amorphous phase of InGaZnO4 (3 K/ps quench), O atom (bonded to 1 In and 2 Ga; 2.55 Å from the defect) at an O vacancy holding two H (charge 0; as two H on metals; the missing O was bonded to 2 In, 1 Ga and 1 Zn; nearest metals Ga at 1.7 Å, Zn at 2.0 Å, In at 2.2 Å, In at 2.6 Å and Zn at 3.3 Å) by DFT (r2SCAN) (remark: such values missed their lab check; a learned potential made the glass) -> electric quadrupole coupling constant C_Q of the O-17 nucleus 4.51 MHz, EFG asymmetry parameter η 0.22
thermal ALD of MoSi2 on the Si-terminated (112) face of MoSi2 in its tetragonal structure (MoO2Cl2 pulse then SiH3CH3 pulse), doses: 10 Pa for 2 s then 100 Pa for 10 s, with 5 s purges by a mean-field microkinetic model on rev-vdW-DF2 (worse than guessing on published processes) (remark: this model missed its lab check; some by-products' volatility is assumed; saturation is unsure, as dense layers rebuild the surface; no growth of MoSi2, with solid SiO2 favoured; that may be false, as this functional puts deposition too far uphill; not yet steady) -> net Mo deposition per ALD cycle at 400 °C 0.00 atoms/nm², net Si deposition per ALD cycle at 400 °C 0.027 atoms/nm²
aniline adsorbed on bare AlN(10-10), coverage 1.08 per nm², intact by HSE06-D3//r2SCAN+rVV10 (remark: not checked against measurements) -> Ead (negative values indicate attraction to the surface) -2.51 eV
wurtzite ZnO [P63mc], In on Zn's site next to a vacancy of Zn, charge +1, spin 1, about Cs symmetry, nucleus: Zn with 4 O at 1.94 to 2.00 Å, 2.0 Å from the atom with the most spin, mean of 2 alike, the higher in isotropic coupling's size of 2 such by DD-PBE0 on HSE06 geometries -> ⁶⁷Zn quadrupolar coupling constant CQ 17.2 MHz, Voronoi spin population of the atom 0.007 electrons